Calculations on K₃CuAu₂As₂ (potassium copper gold arsenide) (C2/m) with an optimally tuned hybrid with spin-orbit coupling yield a calculated band gap of 1.44 eV.

Calculations on NaCa₂ScO₄ (sodium calcium scandium oxide) (Cmmm) with hybrid DFT (HSE06) yield a calculated band gap of 5.46 eV.